With ωB97X-D3(BJ), we obtain for gaseous Mg(iPr)2⁺ (doublet, cation of: diisopropylmagnesium) a shortest Mg-C distance (center to ligand) of 2.122 Å, a longest Mg-C distance (center to ligand) of 2.257 Å and a C-Mg-C angle of 175 degrees.